NiO2, sheet, +1.5% biaxial strain in its plane; PW91; EA 6.9 eV
ScSb3SeTe5, freestanding sheet; HSEsol (remark: doubtful); EA 4.4 eV
tin monoxide (SnO), freestanding sheet, +3% uniaxial strain along the shortest lattice vector, other dimensions fixed; r2SCAN meta-GGA; EA 2.3 eV
ordered W0.5Mo0.5S2, freestanding sheet, -2% in-plane uniaxial strain perpendicular to the shortest lattice vector; DFT (PBEsol); EA 4.0 eV